Crystal & Symmetry & System & Functional & Remark & Result \\
\hline
CaLa$_{2}$Se$_{4}$ & No. 10 & neutral hydrogen interstitial (H$_{i}$), 28-atom supercell & PBEsol+D3(BJ) & - & calculated largest energy gap near the Fermi level 1.309 eV; calculated energy separation between the highest filled and lowest empty states 0.000 eV \\
Pt2AuZn6 & C2/m & (100) surface, 8.1 Å film & r2SCAN+SOC & - & workfunction 4.46 eV \\
Hf$_{4}$ZrSe$_{6}$Te$_{4}$ & No. 156 & neutral interstitial selenium (Se$_{i}$), 45-site supercell, all Δμ = 0 relative to the elemental phases & DFT-PBEsol & doubtful: it includes the strain energy of another functional's geometry & ΔE$_{f}$ 1.17 eV \\
ThSe$_{2}$Cl$_{2}$ & No. 12 & 2D sheet, layer count 3 & r2SCAN+D3(BJ) & - & electron affinity (EA) 4.45 eV \\
Sr$_{2}$Zn$_{2}$As$_{3}$ & No. 12 & - & r2SCANh & - & calculated largest energy gap near the Fermi level 0.781 eV; calculated energy separation between the highest filled and lowest empty states 0.781 eV \\
TiNbWRu & Pmmm & neutral Ti-on-Nb antisite, 32-atom cell, from the pure elements & DFT-PBEsol & - & ΔE$_{f}$ -0.30 eV \\
(110) Hf$_{4}$C$_{3}$N surface & No. 123 & t$_{film}$ = 6.9 Å & DFT (r2SCAN) & - & average nearest-neighbor distance 2.245 Å; extent of the slab's atomic coordinates along the surface normal 4.657 Å; shortest interatomic contact 2.165 Å \\
Mg$_{2}$HfZn$_{3}$ & No. 123 & - & DFT (r2SCAN) & - & unit-cell parameter a 3.159 Å; c-axis lattice parameter 10.40 Å; crystallographic density D$_{x}$ 6.773 g/cm³; average nearest-neighbor distance 2.819 Å; shortest interatomic contact 2.811 Å \\
Mg$_{5}$Pt$_{2}$ & No. 2 & neutral magnesium vacancy (V$_{Mg}$) (next to 4 Mg and 4 Pt), 28-atom host supercell, Pt-rich regime & hybrid DFT (HSE06) & doubtful: it includes the strain energy of another functional's geometry & ΔE$_{f}$ 0.83 eV \\
Ti$_{3}$Ag$_{2}$Al & No. 123 & - & hybrid DFT (HSE06) & - & calculated electronic band gap 0.00 eV \\
Mg4Pd2Ag3 & P-3m1 & Cd substituting for Mg (next to 7 Ag, 4 Mg and 3 Pd), 1 in 16 & hybrid DFT (HSE06) & - & density of states N(E) averaged over approximately E$_{F}$ ± 0.4 eV 0.300 states/eV per atom \\
Sc4InGeC2 & P-6m2 & (11-20) surface, 4.9 Å film & DFT (LDA) & - & workfunction 3.40 eV \\
SnAs & No. 107 & - & hybrid DFT (HSE06) & doubtful: it includes the strain energy of another functional's geometry & formation enthalpy -0.05 eV per atom \\
La$_{2}$Pd$_{3}$Zn$_{6}$ & No. 189 & - & DFT (r2SCAN) & - & density of states N(E) averaged over approximately E$_{F}$ ± 0.4 eV 0.477 states/eV per atom \\
antifluorite Mg2Ge & Fm-3m & Y substituting for Mg, 1 in 32 & PET-OMAD-S (machine-learned potential) & - & substitutional energy -0.54 eV \\
SrGe$_{2}$As$_{2}$ & No. 166 & 2D sheet, 1 monolayer & DFT (LDA) & - & electron affinity (EA) 3.96 eV \\
Ba6PN2 & P-1 & neutral Ba vacancy (next to 2 N and 1 P), 36-atom cell & DFT (r2SCAN) & - & mean outward relaxation of the nearest neighbours around the defect 0.413 Å; largest displacement of a host atom 0.526 Å \\
Pb4SSe3 & P4/mmm & Cl substituting for Se (site 2 of 2), 1 in 12 & SevenNet-l3i5 (machine-learned potential) & - & substitutional energy -0.65 eV \\
Ag$_{4}$SnBi & No. 216 & silicon-for-bismuth substitution (Si$_{Bi}$), 1-in-4 replacement & DFT (r2SCAN) & - & density of states N(E) averaged over approximately E$_{F}$ ± 0.4 eV 0.316 states/eV per atom \\
Nb2CN & P3m1 & neutral H interstitial, 32-atom cell & r2SCAN+SOC & - & density of states N(E) averaged over approximately E$_{F}$ ± 0.4 eV 0.350 states/eV per atom \\
ordered MgS$_{0.5}$Se$_{0.5}$ & No. 122 & - & DFT (r2SCAN) & - & unit-cell parameter a 5.807 Å; c-axis lattice parameter 11.59 Å \\
Ba$_{3}$Mg$_{6}$Pt$_{3}$Ag$_{2}$Au & No. 42 & - & DFT-PBEsol & - & average distance from Ag to its 5 nearest neighbors 2.828 Å \\
Ru$_{5}$Ni$_{3}$ & No. 156 & - & SevenNet-l3i5 (machine-learned potential) & - & frequency of the lowest Γ-point optical mode (negative values denote imaginary frequencies) 41.73 1/cm \\
(010) Rb$_{2}$PdO$_{2}$ surface & No. 36 & t$_{film}$ = 11.2 Å & DFT-PBEsol & - & ionization energy 1.91 eV \\
Co2HfSi2 & I4/mmm & Na substituting for Hf, 1 in 5 & DFT (LDA) & doubtful: it includes the strain energy of another functional's geometry & substitutional energy 2.77 eV \\
(101) Hf$_{3}$FeRh$_{2}$ surface & No. 123 & t$_{film}$ = 11.9 Å & DFT-PBEsol & - & calculated electronic band gap 0.00 eV \\
YInSe$_{2}$ & No. 166 & barium-for-yttrium substitution (Ba$_{Y}$), 1-in-7 replacement & hybrid DFT (HSE06) & - & calculated largest energy gap near the Fermi level 1.251 eV; calculated energy separation between the highest filled and lowest empty states 0.000 eV \\
AgCuO$_{2}$ & No. 14 & - & DFT (r2SCAN) & doubtful: the gap is so narrow that the bands may be crossed or inverted & calculated direct gap E$_{g}$,dir 0.433 eV \\
Ba$_{2}$Ti$_{5}$O$_{9}$ & No. 123 & neutral barium vacancy (V$_{Ba}$), 32-atom supercell & DFT (r2SCAN) & - & mean outward relaxation of the nearest neighbours around the defect 0.049 Å; largest displacement of a host atom 0.164 Å \\
GaAlBAs$_{3}$ & No. 6 & - & DFT-PBEsol & - & m$_{e}$* 0.29 m_e \\
Mg$_{2}$IrZn$_{2}$ & No. 15 & - & r2SCAN+SOC & - & calculated electronic band gap 0.00 eV \\
ZrSi$_{3}$O$_{8}$ & No. 65 & neutral silicon vacancy (V$_{Si}$) (site 2 of 2), 24-site supercell, all Δμ = 0 relative to the elemental phases & SCAN & doubtful: it includes the strain energy of another functional's geometry & ΔE$_{f}$ 12.63 eV \\